DFT results

Formula	Space group	Case	Theory	Result
orthorhombic SiY	Pnma, No. 62	-	DFT (r2SCAN)	Im ε_inter at ħω = 3 eV 14; Im ε_inter at ħω = 5 eV 9.6
orthorhombic Co₄Sc₃Si₄	Immm, No. 71	-	DFT (r2SCAN)	Co–Si nearest-neighbor distance 2.35 angstrom; Sc–Si nearest-neighbor distance 2.72 angstrom
tetragonal BiPt₁₂Sn₃	P4/mmm, No. 123	-	DFT (r2SCAN)	Im ε_inter at ħω = 0.5 eV 19; Im ε_inter at ħω = 0.75 eV 20; Im ε_inter at ħω = 1 eV 19; Im ε_inter at ħω = 1.25 eV 17; Im ε_inter at ħω = 1.5 eV 25; Im ε_inter at ħω = 2 eV 42
tetragonal Fe₄GaIr₅	P4/mmm, No. 123	-	DFT (r2SCAN)	d ln μ/d ln V of the magnetic moment μ 0.43; bulk modulus of elasticity 254 GPa
orthorhombic Bi₂CaSe₄	Cmcm, No. 63	-	r2SCAN + SOC	valence-band spin-splitting energy 0.00 meV; valence-band spin-splitting coefficient α 0.00 eV Å; conduction band spin-splitting energy 0.00 meV; spin-splitting strength α in the conduction band 0.00 eV Å
monoclinic In₅Ti₃	P2₁/m, No. 11	-	DFT (r2SCAN)	average QTAIM charge of Ti 0.93 e; average QTAIM charge of In -0.56 e
orthorhombic AgBa₂Bi₃	Pmm2, No. 25	-	r2SCAN+rVV10	principal EFG component Vzz at the Ag site 10.4 ×10²¹ V/m²; EFG asymmetry parameter η at the Ag site 0.75
hexagonal As₂NiSc₂	P6₃/mmc, No. 194	-	DFT (r2SCAN)	number of electrons in occupied 4p states per As atom 4.1; normalized first moment of the occupied As 4p projected density of states about EF -3.51 eV
orthorhombic Ag₄La₂Zn₅	Fmmm, No. 69	-	DFT (r2SCAN)	Bader volume averaged over La sites 23.8 Å3; Bader volume averaged over Ag sites 21.6 Å3; Bader volume averaged over Zn sites 17.8 Å3
Au2Sn	Pnma	-	DFT (r2SCAN)	Bader volume averaged over Au sites 21.5 Å3; Bader volume averaged over Sn sites 19.4 Å3
Ca3Fe2Cu2As4	P2/c	-	DFT (r2SCAN)	elastic modulus c44 48.3 GPa; elastic modulus c55 40.6 GPa; elastic modulus c66 41.5 GPa; elastic modulus c15 -1.7 GPa; elastic modulus c25 6.0 GPa; elastic modulus c35 -3.5 GPa
cubic Ge₆Os₇Tm₄	Im3̄m, No. 229	-	DFT (r2SCAN)	Im ε_inter at ħω = 3 eV 12; Im ε_inter at ħω = 5 eV 13
tetragonal PPt₅V	P4/mmm, No. 123	-	DFT (r2SCAN)	Im ε_inter at ħω = 0.5 eV 31; Im ε_inter at ħω = 0.75 eV 23; Im ε_inter at ħω = 1 eV 25; Im ε_inter at ħω = 1.25 eV 30; Im ε_inter at ħω = 1.5 eV 34; Im ε_inter at ħω = 2 eV 31
orthorhombic CaMnO₁₂Sr₃Ti₃	Pma2, No. 28	-	r2SCAN+U	a-axis electron effective mass 0.26 m_0; conduction-band effective mass along c 2.9 m_0; electron effective mass along [010] 3.2 m_0
trigonal Cl₇Ta₃Te	P3̄m1, No. 164	-	r2SCAN+rVV10	ΔHf -1.5 eV atom⁻¹
orthorhombic P₆Pd₅PtSr₄	Immm, No. 71	-	DFT (r2SCAN)	spectral position of the reflectivity minimum 540 nm; reflectance at the local minimum of the reflection spectrum 35 %
cubic Au₂MgTi	Fm3̄m, No. 225	Au-197 Mossbauer data	DFT (r2SCAN)	quadrupole splitting (QS) at the Au site 0.00 mm/s
orthorhombic Co₂NiTi₂	Cmcm, No. 63	-	DFT (r2SCAN)	net magnetization 0.058 T; DOS spin polarization at EF -42 %
triclinic HfZn₂Zr₆	P1̄, No. 2	-	DFT (r2SCAN)	Bader volume averaged over Hf sites 22.8 Å3; Bader volume averaged over Zr sites 20.3 Å3; Bader volume averaged over Zn sites 21.6 Å3
tetragonal AuGa₂Pt₂	P4/mbm, No. 127	-	DFT (r2SCAN)	hyperbolic bandwidth 0.00 eV; average imaginary part of the interband relative permittivity (800–2500 nm) 25
trigonal F₆Li₂O₃Ta₂	P3₁21, No. 152	-	DFT (r2SCAN)	principal EFG component Vzz at the Li site -0.059 ×10²¹ V/m²; EFG asymmetry parameter η at the Li site 0.92; magnitude of CQ(Li) 0.057 MHz; frequency of the uppermost Li NQR line 0.033 MHz; principal EFG component Vzz at the Ta site -4.26 ×10²¹ V/m²; EFG asymmetry parameter η at the Ta site 0.48
orthorhombic Cl₆K₄Ra	Cmcm, No. 63	-	r2SCAN+rVV10	Bader volume averaged over K sites 21.2 Å3; Bader volume averaged over Ra sites 31.4 Å3; Bader volume averaged over Cl sites 38.0 Å3
Ca2PdGa2	C2/m	-	DFT (r2SCAN)	volume-normalized absorption cross section of a small nanosphere in water (400–700 nm) 28 μm²/μm³; volume-normalized absorption cross section of a small nanosphere in water (700–1350 nm) 5.8 μm²/μm³
orthorhombic RuS₄Y₆	Cmcm, No. 63	-	DFT (r2SCAN)	N(EF) 0.41 per eV per atom